DFT results

We ran PET-OMat-S (machine-learned potential) on Ni4GeSi3 [#146] and found that its elastic constant C44 is 24.55 GPa, its Poisson's ratio (Hill average) is 0.401, its longitudinal speed of sound in a polycrystal is 5.526 km/s, its transverse speed of sound in a polycrystal is 2.249 km/s and its elastic Debye temperature is 332.3 K.